Simulation summary

gaseous Rh(EtCp)(C2H4)2, name: (ethylcyclopentadienyl)bis(ethylene)rhodium by B2GP-PLYP-D3(BJ)//ωB97X-D3(BJ) (remark: not checked against measurements) → VIE 7.21 eV, IE_ad 6.85 eV
gaseous MgCp, name: (cyclopentadienyl)magnesium by PBE0-D3(BJ)//ωB97X-D3(BJ) (remark: not checked against measurements) → VIE 6.80 eV, IE_ad 6.63 eV, EA (vertical) 0.68 eV, adiabatic electron affinity (AEA) 0.90 eV, first VDE of the corresponding monoanion 1.74 eV
gaseous MnCl(CO), name: carbonylchloromanganese by r2SCAN-D4//ωB97X-D3(BJ) (remark: not checked against measurements) → VIE 7.84 eV, IE_ad 7.49 eV, EA (vertical) 1.15 eV
gaseous Ti(OH), name: hydroxotitanium by CCSD(T)//ωB97X-D3(BJ) (remark: not checked against measurements; a ground state's spin is unsure) → VIE 6.55 eV, IE_ad 6.48 eV, EA (vertical) 0.86 eV, adiabatic electron affinity (AEA) 0.92 eV